2H-WSe2 in P63/mmc, Cl on Se's site next to a vacancy of Se, 2H polytype, at the measured lattice, charge +1, C3v symmetry; r2SCAN; average distance between the defect Cl atom and 3 neighboring W atoms 2.428 Å; net integrated spin magnetization 0 Bohr magnetons